DFT results

With DD-PBE0 on HSE06 geometries, we obtain for the Ca–C complex (Ca_Al–C_Al) in sapphire (Al2O3) (charge -3, spin 1/2, about C1 symmetry, nucleus: Ca with 6 O at 2.06 to 2.40 Å and 1 C at 2.75 Å, part of the defect, 2.75 Å from the atom with the most spin) a quadrupole coupling eQVzz/h of ⁴³Ca of -5.17 MHz and a net spin on the atom (in its Voronoi cell) of 0.001 electrons.